DFT results

| crystal | case | functional | remark | result |
|---|---|---|---|---|
| gas-phase reaction MoF5I → MoF5 + I | - | ωB97M-V//PBE0-D3(BJ) | unsure, as CCSD(T) disagrees | bond dissociation enthalpy at 298 K 19.9 kJ/mol; Gibbs energy of reaction at 298 K and 1 bar -24 kJ/mol; Gibbs energy of reaction at 500 K and 1 bar -55 kJ/mol; Gibbs energy of reaction at 700 K and 1 bar -84 kJ/mol |
| adlayer of atomic Si on Si-terminated hexagonal MoSi2(10-11) | 1.07 nm² cell | RPBE//rev-vdW-DF2 | not checked against measurements | mean formation energy per adsorbate (15.0 per nm², against SiH4(g) and H2(g)) 0.16 eV |
| beta-Si3N4 | antisite N on the Si sublattice (N_Si), charge -2, spin 1/2, about C1 symmetry, nucleus: N with 2 N at 1.42 to 1.43 Å, part of the defect and with the most spin | DD-PBE0 on HSE06 geometries | - | isotropic ¹⁴N hyperfine coupling a 39.2 MHz; axial ¹⁴N hyperfine coupling b (A∥ = a + 2b) 39.6 MHz; quadrupole coupling eQVzz/h of ¹⁴N 4.81 MHz; net spin on the atom (in its Voronoi cell) 0.659 electrons |
| adsorbed nickel cluster of 4 atoms on clean α-Al2O3(0001) | lowest flat-lying form | r2SCAN+rVV10 | the flat form isn't level | shortest Ni-Ni distance within the cluster 2.23 Å; shortest distance to a surface O atom 1.97 Å; net Bader charge on the cluster -0.04 e; net Hirshfeld spin moment on the cluster 3.9 μB; adhesion energy against the free cluster frozen in this shape (positive if bound) 5.08 eV |
| O diffusion along the coincidence interface of Rh(111) with Al-terminated α-Al2O3(0001) | matched at 3:1 surface cells, rotated by 30°, Al2O3 strained by -2.2% and -2.2% | RPBE | the same calculation in r2SCAN missed its lab check; an idealized interface; a lower path may exist; the cell's two interfaces act on each other across the thin layer | migration barrier of the interstitial O (along [-101]) 1.16 eV; migration barrier of the interstitial O (along [1-21]) 1.16 eV |
| aqueous conversion of [Au(C2H3N3)(H2O)3]³⁺ (square planar, singlet, ligand bound by 1 ring N, protonated at ring N) to [Au(C2H4N3)(OH)(H2O)2]³⁺ (square planar, singlet, ligand bound by 1 ring N, protonated at ring N ×2) | balanced by liquid water; ligand, in any protonation state: 1,2,4-triazole | PBE0-D3(BJ)/SMD//B3LYP-D4 with no outer waters | not checked against measurements | standard Gibbs energy change at 25 °C -7.0 kJ/mol |
| Ge-substituted Hf0.5Zr0.5O2 (monoclinic, P21/c) with a Ge cation fraction of 25% | stress-free, one quasi-random Hf12Zr12Ge8O64 cell | r2SCAN+rVV10 | not checked against measurements; the monoclinic phase is strongly distorted | Hill bulk modulus 182 GPa; Hill shear modulus 68 GPa |
| an isolated pair of neutral Mn and Zr atoms | lowest electronic state found, spin-unrestricted | scalar-relativistic r2SCAN | - | expectation value of S² (0.6 Å apart) 0.76; expectation value of S² (0.7 Å apart) 0.76; expectation value of S² (0.8 Å apart) 0.76; expectation value of S² (0.9 Å apart) 0.75; expectation value of S² (1 Å apart) 0.75; expectation value of S² (1.1 Å apart) 0.75 |
| gas-phase protolysis Pt(MeCp)(CH3)3 + CH3CH(CH3)OH → Pt(CH3CH(CH3)O)(MeCp)(CH3)2 + CH4 | - | ωB97X-D3(BJ) | - | Pt-C distance (reacting bond in the first reactant) 2.05 Å; Pt-C Mayer bond order (reacting bond in the first reactant) 0.95; Hirshfeld charge on the Pt in the first reactant 0.49 e; H-O distance (reacting bond in the second reactant) 0.96 Å; H-O Mayer bond order (reacting bond in the second reactant) 0.98 |
| gas-phase reaction Al(C2H5)F2 → AlF2 + C2H5 | - | rev-vdW-DF2//PBE0-D3(BJ) | not checked against measurements | reaction enthalpy at 298 K 306.3 kJ/mol |
| decomposition of adsorbed CH2CH(C)O to adsorbed CH2CHO and adsorbed atomic carbon on the Mo(321) surface | - | rev-vdW-DF2 | not checked against measurements | reaction energy (each species adsorbed separately) -0.14 eV |
| unsupported 5-cation-layer (111) slab cleaved from ferroelectric o-ZrO2 (Pca21) | polar axis c, with 3 H2O taken up on each face and 1 × (H⁺ taken off on the positive face and H⁺ added on the negative face) per 46 Å² cell | r2SCAN on r2SCAN+rVV10 geometries | not checked against measurements | surface energy (mean of both faces, relative to the crystal and free H2O at 0 K) -0.04 J/m2; energy relative to the bulk monoclinic (P21/c) phase and free H2O at 0 K 39.4 meV per cation; energy of the crystal that it was cut from relative to the bulk monoclinic (P21/c) phase 50.0 meV per cation; energy change from the bare film (per cell, taking up H2O, negative if favorable) -7.914 eV |